{"compound": "cubic Cr3Co", "space_group": "Pm-3n, No. 223", "method": "LDA (VWN)", "DOS within ~0.2 eV of EF [states/eV per atom]": 1.605, "spin polarisation near the Fermi level [%]": -5.27, "highest spin moment of any atom [Bohr magnetons]": 0.507}
{"compound": "monoclinic Cd4SnSiO8", "space_group": "P2/m, No. 10", "system": "at 3 GPa", "method": "DFT-PBEsol", "CBM effective mass [m_e]": 0.17}
{"compound": "tetragonal Pd5ZnBi", "space_group": "P4/mmm, No. 123", "system": "+2% biaxial strain in the (001) plane", "method": "DFT (LDA)", "remark": "doubtful", "DOS within ~0.2 eV of EF [states/eV per atom]": 0.603}
{"compound": "tetragonal Ti2CoPd", "space_group": "P4/mmm, No. 123", "method": "DFT-PBEsol", "Debye temperature ΘD from the average sound velocity [K]": 339.4}
{"compound": "Sr2AlTaO6", "space_group": "P4/mmm", "system": "P4/mmm order with 33% unlike pairs", "method": "DFT-PBEsol", "calculated band gap Eg [eV]": 1.03}
{"compound": "rhombohedral In2S2Te", "space_group": "R3m, No. 160", "method": "rev-vdW-DF2", "bulk modulus B0 [GPa]": 34}
{"compound": "monoclinic Ag2HfSe3", "space_group": "C2/m, No. 12", "method": "DFT-PBEsol", "V/N [Å3/atom]": 22.7}
{"compound": "monoclinic Sr2MgCl6", "space_group": "C2/m, No. 12", "method": "MS-PBEl", "V/N [Å3/atom]": 27.8}